Calculated properties

Within LAK ΔSCF on r²SCAN geometries, a Zn atom (neighbours O at 1.88, 1.91 and 2.00 Å; nearest metal Zn at 3.10 Å; 2.26 Å from the defect) at an O vacancy (charge +2; the missing O was bonded to 1 Ga and 2 Zn; nearest metals Zn at 2.3 Å, Ga at 2.3 Å, Ga at 3.0 Å, Zn at 3.2 Å and Ga at 3.8 Å) in amorphous InGaZnO4 of low density (5.53 g/cm³) (remark: not checked against measurements; a learned potential made the glass; includes a lasting rearrangement of the glass; without the cell's charged background, about 0.2 eV higher per unit of positive charge) is found to have an E_B(Zn 2p) − ⟨E_B(Zn 2p, defect-free film)⟩ of 1.04 eV.